Simulation summary

DFT (PBEsol) predicts that InAl₂NAs₂ (No. 44) ((100) biaxial strain, ε = -0.75%) has a lowest optical phonon at the zone centre (negative if imaginary) of 91.81 cm⁻¹.
DFT (PBEsol) gives WP2 (Cmc21) (+1% biaxial strain in the (001) plane) a lowest optical phonon at the zone centre (negative if imaginary) of 160.1 cm⁻¹.
DFT (r2SCAN) gives Rb₂LiIrBr₆ (No. 164) ((112̄0) biaxial strain, ε = -2.4%) a strain normal to the (11-20) plane of 1.258 %.
rev-vdW-DF2 predicts that ordered In₀.₇₅Ga₀.₂₅P₀.₇₅As₀.₂₅ (No. 38) ((001) biaxial strain, ε = +1%) has a computed smallest direct gap of 0.252 eV.
In experiments on In0.5Ga0.5P (phase not stated), the band gap is 1.8 eV. HISS gives ordered In₀.₅Ga₀.₅P (No. 160) a computed band gap of 2.10 eV.
DFT (PBEsol) predicts that CsAgTe (No. 187) has a volume of 36.1 Å³/atom.
hybrid DFT (HSE06) gives BeCu₂SiS₄ (No. 121) a volume of 16.8 Å³/atom.
DFT (LDA) predicts that Sn₂Te₃ (No. 164) has a volume of 30.8 Å³/atom.
DFT (PBEsol) predicts that Y₂LuAlO₆ (No. 148) has a shear modulus (Hill average) of 74.72 GPa, a Young's modulus (Hill average) of 191.1 GPa, an elastic constant C11 of 326.5 GPa, an elastic constant C12 of 127.9 GPa and an elastic constant C13 of 54.20 GPa.
DFT (PBEsol) gives Ba₂RuAgC (No. 123) a volume of 25.5 Å³/atom.
HSE06+D3(BJ) predicts that TaNb3Se2 (P4mm) (-3% biaxial strain in the (001) plane) has a computed band gap of 0.00 eV.
OFR2 predicts that Ra₂MgF₆ (No. 139) has a volume of 15.3 Å³/atom.
PBEsol+SOC predicts that CrRu2Ga (Fm-3m) (on the lattice of CrMn2Ga) has a magnetic moment of 0.30 μB/atom.
r²SCAN+rVV10+SOC predicts that CoSn₂ (cobalt distannide) (No. 225) ((001) biaxial strain, ε = -1%) has a density of states within about 0.2 eV of the Fermi level of 0.524 states/eV per atom, a mean Fermi velocity of 6.032 10⁵ m/s, an energy relative to the unstrained cell of 2.497 meV/atom and a mean in-plane stress, positive in tension of -2.046 GPa.
DFT (PBEsol) gives TaRh₃ (No. 194) a resistivity from phonons at 300 K (in the basal plane) of 11.18 μΩ cm, a resistivity from phonons at 300 K (along c) of 9.590 μΩ cm, an electron-phonon coupling constant λ of 0.265 and an electrons' mean free path at 300 K of 10.92 nm.
PET-OMAD-S (machine-learned potential) gives Y2ZrAs3 (I4/mmm) (remark: without LO-TO splitting) a highest zone-center phonon of 229 cm-1.